| Formula | Space group | Method | Result | measured |
|---|---|---|---|---|
| NaBe2As2 | Pnma, #62 | r²SCAN+rVV10 | net spin moment 0.00 μ_B/atom | - |
| LaRuH4 | Cmcm, #63 | r²SCAN+rVV10 | calculated energy gap 0.00 eV | - |
| Li2Pd | P-3m1, #164 | r²SCAN | phonon-limited resistivity along the most conductive direction at 300 K 2.92 micro-ohm cm; ratio of the largest to the smallest principal resistivity 3.67; r2SCAN electron-phonon resistivity at 77 K in the Ziman approximation 0.86 micro-ohm cm; r2SCAN phonon-limited TCR at 300 K 0.381 % per K; r2SCAN Drude scattering time τ at 300 K 24.4 fs; plasma energy ħω_p (r2SCAN) 5.95 eV | - |
| cubic Laves phase LuAl2 | - | isotropic Eliashberg theory in PBEsol | superconducting transition temperature from isotropic Eliashberg theory 0.2 K | superconducting temperature 1.02 K (C15 (Cu2Mg type)) |